Simulation summary

| compound | space group | functional | average distance from Ti to its 8 nearest neighbors [Å] |
|---|---|---|---|
| ordered Zr0.5Ti0.5Te3 | P-1 | r2SCAN+D3(BJ) | 2.931 |